Tl<sub>2</sub>GeTeO<sub>6</sub> in R3 was studied in r2SCAN+rVV10, where its electron effective mass m* equals 0.99 m_0.
Within DFT (r2SCAN), Pt<sub>9</sub>Zn<sub>2</sub>In in P4/mmm is found to have a smallest platinum–platinum separation d<sub>min</sub> of 2.75 Å, a NN Pt–Zn separation of 2.75 Å and a NN Pt–In separation of 2.78 Å.